DFT results

At the r²SCAN+rVV10 level, MnH2S2 (C2/m) shows a largest magnetic moment from the spin density integrated over an atomic sphere of 2.92 Bohr magnetons.
According to r²SCAN+U shifted to the HSE06 gap, monoclinic U3MgBa4O12 (C2/m) has a calculated absorption onset relative to the band gap of 0.04 eV, a direct absorption onset at α = 10 μm⁻¹ of 5.40 eV, an α_direct at λ = 589 nm of 1.5 per μm and a theoretical maximum power conversion efficiency of a 0.5 μm thick solar cell from direct absorption of 23.1 %.
At the HSE06 level, monoclinic OsTl2Br2Cl4 (C2/m) shows a calculated lowest direct bandgap of 1.45 eV.
At the r²SCAN level, orthorhombic Cu3PtLa3 (Imm2) shows an optical reflectivity R at 450 nm of 48 %, an optical reflectivity R at 550 nm of 47 %, an optical reflectivity R at 633 nm of 56 % and an optical reflectivity R at 650 nm of 58 %.
At the r²SCAN level, rhombohedral Pt7La3B2 (R-3m) shows a calculated SOC-corrected band gap of 0.00 eV.
According to r²SCAN+rVV10 shifted to the HSE06 gap, CrGeS3 (R-3) has a n(0) of 2.81, an electronic dielectric constant of 7.92, a refractive index at a wavelength of 589 nm of 3.12, a birefringence in the long-wavelength limit of 0.361, a birefringence Δn at 589 nm of 0.474 and a direct absorption onset at α = 1 μm⁻¹ of 2.51 eV.
At the r²SCAN+rVV10 level, tetragonal Hg2K2RbBr7 (I4/mmm) shows an electric field gradient Vzz at Rb of 0.74 ×10²¹ V/m², a rubidium electric field gradient (EFG) asymmetry parameter of 0.00, a Rb quadrupolar coupling constant CQ (absolute value) of 2.40 MHz, a highest Rb NQR frequency of 1.20 MHz, an electric field gradient Vzz at K of -0.71 ×10²¹ V/m² and a potassium electric field gradient (EFG) asymmetry parameter of 0.00.
According to r²SCAN, tetragonal ZnAu2Cu (P4/mmm) has a V/N of 15.1 Å3/atom.
According to r²SCAN, Ac2PuH8 (Immm) has an Ac 6d orbital occupancy per atom of 1.8, an occupied Ac 6d band center relative to the valence band maximum of -4.54 eV, an Ac 5f orbital occupancy per atom of 0.4, an occupied Ac 5f band center relative to the valence band maximum of -3.72 eV, a Pu 6d orbital occupancy per atom of 1.9 and an occupied Pu 6d band center relative to the valence band maximum of -4.38 eV.
At the r²SCAN level, orthorhombic InCo2La2 (Immm) shows a net magnetic moment μ of 0.00 μB/atom.
According to r²SCAN+rVV10, hexagonal MoWSe2S2 (P-6m2) has an electric field gradient Vzz at Se of -10.0 ×10²¹ V/m², a selenium electric field gradient (EFG) asymmetry parameter of 0.00, an electric field gradient Vzz at S of -5.22 ×10²¹ V/m², a sulfur electric field gradient (EFG) asymmetry parameter of 0.00, a S quadrupolar coupling constant CQ (absolute value) of 8.76 MHz and a highest S NQR frequency of 4.38 MHz.
According to r²SCAN, CaRhGa4 (Pmma) has a DOS at EF of 0.21 per eV per atom.
According to r²SCAN, Yb3Ag2 (P4/mbm) has an orbital-resolved DOS at EF for Yb 5d (eV⁻¹ per Yb atom) of 0.68, an orbital-resolved DOS at EF for Yb 4f (eV⁻¹ per Yb atom) of 0.65 and an orbital-resolved DOS at EF for Ag 4d (eV⁻¹ per Ag atom) of 0.042.
At the r²SCAN level, orthorhombic Al2Rh5Si (Pbam) shows an orbital-resolved DOS at EF for Rh 4d (eV⁻¹ per Rh atom) of 0.53, an orbital-resolved DOS at EF for Al 3p (eV⁻¹ per Al atom) of 0.048 and an orbital-resolved DOS at EF for Si 3p (eV⁻¹ per Si atom) of 0.086.
According to r²SCAN, tetragonal GaIn6Ca (P4/mmm) has a free-carrier plasma energy without interband screening of 6.97 eV, a minimum principal-axis bare plasma energy ħω_p,min of 6.59 eV, a first (lowest) plasmon energy of 11.45 eV, a −ε1/ε2 at 633 nm of 1.9, a solar absorptance αs (opaque) of 15 % and a daylight transmission at 10 nm thickness of 16 %.
According to r²SCAN+rVV10, tetragonal Bi4Ag2YLa (P4mm) has a Bader volume averaged over La sites of 23.6 Å^3, a Bader volume averaged over Y sites of 17.5 Å^3, a Bader volume averaged over Ag sites of 21.6 Å^3 and a Bader volume averaged over Bi sites of 32.9 Å^3.
At the r²SCAN level, orthorhombic Au5RhY6 (Immm) shows an optical reflectivity R at 450 nm of 33 %, an optical reflectivity R at 550 nm of 36 %, an optical reflectivity R at 633 nm of 46 % and an optical reflectivity R at 650 nm of 52 %.
At the r²SCAN+U level, orthorhombic Pu3O8 (Cmc21) shows a net magnetic moment μ of 0.00 μB/atom.
At the r²SCAN level, tetragonal PtLa2O2 (I4/mmm) shows a La 5d orbital occupancy per atom of 1.3, an occupied La 5d band center relative to the valence band maximum of -2.98 eV, a La 4f orbital occupancy per atom of 0.2, an occupied La 4f band center relative to the valence band maximum of -2.17 eV, a Pt 5d orbital occupancy per atom of 9.3 and an occupied Pt 5d band center relative to the valence band maximum of -0.99 eV.
At the r²SCAN+U shifted to the HSE06 gap level, monoclinic Mg3Fe3As4O16 (P21/c) shows a direct absorption onset at α = 1 μm⁻¹ of 4.26 eV, a calculated absorption onset relative to the band gap of 1.44 eV, a direct absorption onset at α = 10 μm⁻¹ of 5.64 eV, an α_direct at λ = 589 nm of 0.00 per μm and a theoretical maximum power conversion efficiency of a 0.5 μm thick solar cell from direct absorption of 0.5 %.
At the r²SCAN level, trigonal lithium zirconium nitride (P-3m1) shows a m* of holes parallel to the (001) plane of 0.44 m_e and a hole effective mass along c of 3.1 m_e.
At the r²SCAN level, rhombohedral Pt9Y2La (R-3m) shows an ε′(633 nm) of -2.6 and an imaginary part of the dielectric constant at a wavelength of 633 nm of 28.
According to r²SCAN, orthorhombic Ag9Rh4La11 (Cmmm) has an Ag 4d orbital occupancy per atom of 9.7 and an EF-referenced center of mass of the occupied Ag 4d partial DOS of -4.97 eV.
According to r²SCAN, cubic calcium titanate has a Bader volume averaged over Ca sites of 12.2 Å^3, a Bader volume averaged over Ti sites of 6.4 Å^3 and a Bader volume averaged over O sites of 12.8 Å^3.